RhCuCo2Hf4 (P4/mmm, #123)
functional: PET-OMat-S (machine-learned potential)
excess enthalpy over a mechanical mixture of P4/mmm Hf2CoRh and P4/mmm Hf2CoCu: 5.208 meV atom⁻¹